Within HSE06 hybrid DFT, an In vacancy close to the interface between Al<sub>2</sub>O<sub>3</sub> and the In-terminated InP(001) surface (1.2 Å into the InP from interface 1, the upper cation-terminated (001) face of InP against Al2O3, at a site bonded to 2 O + 2 P) (remark: one site in one model; the defect moves or rebonds away from this site; a charge may be bound only by the small cell; this method missed its lab check) is found to have an a<sub>iso</sub> (115In, atom with the most spin, q = +2) of 2930.8 MHz.

Within HSE06 hybrid DFT, phosphorus vacancy near the heterointerface of pseudomorphic In<sub>0.5</sub>Ga<sub>0.5</sub>P grown on GaAs(001) (6.3 Å into the In0.5Ga0.5P from interface 1, at a site bonded to 2 Ga + 2 In) (remark: one site in one model; this method missed its lab check) is found to have an a<sub>iso</sub> (115In, atom with the most spin, q = -2) of 2438.6 MHz.

V_O + 2 N (replacing 2 O beside the vacancy) near the a-InGaZnO<sub>4</sub>/a-SiO<sub>2</sub> interface (model no. 2) (2.3 Å into the amorphous InGaZnO4 from interface 1) was studied in HSE06 hybrid DFT (remark: one site in one model; involves a charge at which two N have bonded as N2 or its anion; the defect moves or rebonds away from this site; its depth differs with its charge; this method missed its lab check), where its a<sub>iso</sub> (115In, atom with the most spin, q = +5) equals 9207.6 MHz.